Computed values

r2SCAN+rVV10 predicts that P21/c ZrO2 with 6.25% of the cations replaced by In, charge-balanced by O vacancies at 1.56% site concentration (εxx = εyy = 0% referred to the polar phase's (001) plane, this phase's own lowest-energy orientation, one SQS realization, Zr30In2O63) (remark: not checked against measurements) has an energy relative to the polar Pca21 film of -27.7 meV per formula unit.